1. monoclinic HfO2(010) between TiN(001) electrodes with 7.5 more O per nm², O atom (bonded to 1 Al at 1.87 Å and 3 Hf at 2.18 to 2.21 Å; bonded to the added Al; 4.4 Å into the monoclinic HfO2(010) from the electrode's outer plane) at Al on Hf's site (3.4 Å into the monoclinic HfO2(010) from the electrode's outer plane) in a stack: r2SCAN ΔSCF (remark: atoms' shifts narrowly missed their lab check; one small model of the interface; the shift's zero is unsure by a few tenths of an eV) core-level O 1s binding-energy shift (relative to the mean line 3 to 5.5 Å from the metal in the monoclinic HfO2(010) without the defect) 0.44 eV
2. SiO2 on (001) silicon, O atom (bonded to 2 Si at 1.62 to 1.65 Å with an angle of 137°; 2.2 Å from the defect's centre; 1.9 Å into the amorphous SiO2 from the interface) at a Si dangling bond (backed by three O) with added Cl (charge 0; 2.9 Å into the amorphous SiO2 from the interface) in a stack: r2SCAN ΔSCF on HSE06 geometries (remark: atoms' shifts narrowly missed their lab check; one small model of the interface) core-level O 1s binding-energy shift (relative to the mean line inside the amorphous SiO2 without the defect) -0.34 eV
3. wurtzite ZnO [P63mc], Mg on Zn's site, charge 0, atom: O with 1 Mg at 1.95 Å and 3 Zn at 1.97 to 1.98 Å, 2.0 Å from the defect: PBEsol ΔSCF on r2SCAN geometries (remark: such values missed their lab check) core-level O 1s binding-energy shift (relative to the perfect crystal) -0.10 eV
4. Ru(0001), with a quarter layer of O in hcp hollows (2×2), O atom (bonded to H and C; donating an H bond to O) of intact adsorbed hexafluoroacetylacetone (enol), coverage 0.99 per nm²: PBEsol ΔSCF on r2SCAN+rVV10 geometries (remark: not checked against measurements) core-level O 1s binding-energy shift (relative to O bonded to H and C in gaseous Hhfac, after adding the adsorbate-free surface's work function) -2.15 eV
5. quartz (silica) [P3221, trigonal], F on the O site complexed with Hf on the Si site (F_O–Hf_Si), charge +1, atom: O with 1 Si at 1.62 Å and 1 Hf at 1.89 Å, 1.9 Å from the defect: HSE06 ΔSCF on r2SCAN geometries (remark: such values missed their lab check) core-level O 1s binding-energy shift (relative to the perfect crystal) -0.03 eV
6. pristine RuAl(110), O atom (bonded to C and Si, and to Al of the surface; one of 2 alike) of intact adsorbed Si(OEt)4, coverage 1.00 per nm²: RPBE ΔSCF on r2SCAN+rVV10 geometries (remark: not checked against measurements; at best metastable, as a reacted form is lower) core-level O 1s binding-energy shift (relative to O bonded to C and Si in gaseous Si(OEt)4, after adding the adsorbate-free surface's work function) -1.38 eV
7. amorphous InGaZnO4 (cooled at 3 K/ps), O atom (neighbours Ga at 1.88 Å (which has 4 O), Ga at 1.88 Å (5 O), In at 2.07 Å (5 O); 3.93 Å from the defect) at an O vacancy (charge 0; the missing O was bonded to 2 In, 1 Ga and 1 Zn; nearest metals Zn at 1.5 Å, In at 1.9 Å, Ga at 2.1 Å, In at 3.0 Å and Ga at 3.6 Å): r2SCAN ΔSCF (remark: not checked against measurements; a learned potential made the glass; includes a lasting rearrangement of the glass) core-level O 1s binding-energy shift (relative to its element's mean in the defect-free film) 0.23 eV
8. sapphire (alumina), interstitial C atom (C_i), charge +4, atom: O with 1 C at 1.43 Å and 3 Al at 1.93 to 2.16 Å, 1.4 Å from the defect: PBEsol ΔSCF on r2SCAN geometries (remark: such values missed their lab check; metastable, as the same atoms form a lower defect) core-level O 1s binding-energy shift (relative to the perfect crystal) 3.56 eV